α-cristobalite SiO2(101) with a single-silanol density of 4.9 nm⁻², reaction B-O-H* + ZnEt2 → B-O-ZnEt* + C2H6 (next cycle's ligand exchange; following O-H* + BCl3 → O-BCl2* + HCl and then O-BCl2* + H2O → O-BCl(OH)* + HCl and then O-BCl(OH)* + H2O → O-B(OH)2* + HCl; the grafted B is bonded to one O of the surface), A_cell = 1.63 nm² | r²SCAN+rVV10 (remark: this method missed its lab check on barriers) | E(TS) − E(adsorbed reactants): 0.54 eV | E(TS) − E(separated reactants): -0.17 eV | reverse energy barrier from the product state before desorption: 1.56 eV | largest energy rise from any state to any later state along the reaction coordinate, including product desorption: 0.54 eV